Computed values

1. Rb2WF4Cl2 (C2/m): PET-MAD-S 1.6 (machine-learned potential) formation energy -2.42 eV/atom
2. Nd2O2S (P-3m1): r2SCAN-L total magnetic moment per atom 1.20 μB/atom
3. Cu2MnSiS4 (I-42m): PET-OMat-S (machine-learned potential) mean atomic volume 18.5 Å³ per atom
4. MgAl2O4 spinel (Fd-3m), Pt substituting for Mg, 1 in 8: DFT (PBEsol) calculated widest DOS gap near the Fermi level EF 1.972 eV, calculated electronic gap between occupied and empty levels 0.000 eV
5. ZrNb3CN3 (P3m1), neutral C-on-N antisite (site 1 of 3), 32-atom cell: TM density of states within about 0.4 eV of the Fermi energy 0.388 states/eV per atom
6. LiCa2NSe (P4/mmm), O substituting for N, 1 in 8: DFT (PBEsol) calculated widest DOS gap near the Fermi level EF 0.733 eV, calculated electronic gap between occupied and empty levels 0.000 eV
7. AgAlSSe (I212121), Zn atom occupying an Al lattice site (ZnAl), 1 out of 8: r2SCAN+rVV10 (remark: doubtful: the moment doesn't fit the electron count, so bands are partly filled on this k-mesh) total magnetic moment per cell 0.711 μ_B, largest atomic spin magnetic moment 0.079 μ_B
8. rock-salt ScSe (Fm-3m), I atom occupying a Se lattice site (ISe), 1 out of 16: r2SCAN meta-GGA a-axis length 5.499 angstrom, mean dopant-site bond length (CN = 6) 2.988 angstrom, change in average atomic volume 2.090 %
9. Lu3Sc3Ru4Al2 (I4/mmm): PET-OMAD-S (machine-learned potential) mean atomic volume 17.9 Å³ per atom
10. Ca2MnGaO5 (Cm), N atom occupying an O lattice site (NO) (next to 1 Ga), 1 out of 20: r2SCAN meta-GGA ΔE_sub 3.91 eV
11. HfW2Sn (P21/m): DFT (PBEsol) mean atomic volume 18.3 Å³ per atom
12. W2Mo3S4Se6 (Cm), two-dimensional (2D) nanosheet, 1-layer: HSE06+D3(BJ) (remark: doubtful: it includes the strain energy of another functional's geometry) formation energy -0.68 eV/atom
13. WPt12 (Im-3), neutral C at an interstitial site (C(i)), supercell size: 26 atoms: r2SCAN+SOC density of states within about 0.4 eV of the Fermi energy 0.873 states/eV per atom
14. Ni2HfGe2 (P4/nmm), neutral Ni vacancy (5-fold site), 40-atom cell, from the pure elements: DFT (PBEsol) formation energy E_f 1.20 eV
15. BaCu2Ga5 (Immm), Co atom occupying a Cu lattice site (CoCu), 1 out of 8: optPBE-vdW density of states within about 0.4 eV of the Fermi energy 0.354 states/eV per atom
16. Pd13Te3 (Fd-3m), Cl substituting for Te (site 2 of 2), 1 in 6: DFT (PBEsol) ΔE_sub 1.90 eV